Within rev-vdW-DF2, C6H6 adsorbed on Ru(0001) (1.02 nm² cell) is found to have a work function (1.0 per nm²) of 4.29 eV, a mean Bader charge per adsorbate (1.0 per nm²) of -0.34 e, a work function (2.0 per nm²) of 3.84 eV, a mean Bader charge per adsorbate (2.0 per nm²) of -0.49 e, a work function (2.9 per nm²) of 3.55 eV and a mean Bader charge per adsorbate (2.9 per nm²) of -0.56 e.